DFT results

crystal & space group & method & result \\
\hline
tetragonal lanthanum chromate(V) & I4_1/amd, No. 141 & r²SCAN+U & vibrational free energy F_vib at T = 50 K 66 meV atom⁻¹; vibrational free energy F_vib at T = 100 K 64 meV atom⁻¹; vibrational free energy F_vib at T = 200 K 52 meV atom⁻¹; vibrational free energy F_vib at T = 298 K 33 meV atom⁻¹; vibrational free energy F_vib at T = 600 K -62 meV atom⁻¹; vibrational free energy F_vib at T = 1000 K -242 meV atom⁻¹ \\
tetragonal Au2CaF8 & I422, No. 97 & r²SCAN & mean force-constant self-term for Ca 113 N/m; mean force-constant self-term for Au 572 N/m; mean force-constant self-term for F 147 N/m \\
cubic La6Sb4O12Te3 & Fd-3m, No. 227 & r²SCAN & vibrational free energy F_vib at T = 50 K 45 meV atom⁻¹; vibrational free energy F_vib at T = 100 K 42 meV atom⁻¹; vibrational free energy F_vib at T = 200 K 25 meV atom⁻¹; vibrational free energy F_vib at T = 298 K 0.0 meV atom⁻¹; vibrational free energy F_vib at T = 600 K -118 meV atom⁻¹; vibrational free energy F_vib at T = 1000 K -332 meV atom⁻¹ \\
monoclinic V2Ti4O9 & Cc, No. 9 & r²SCAN+U & one-dimensional rms displacement of Ti atoms at 0 K 0.039 Å; one-dimensional rms displacement of V atoms at 0 K 0.039 Å; one-dimensional rms displacement of O atoms at 0 K 0.053 Å \\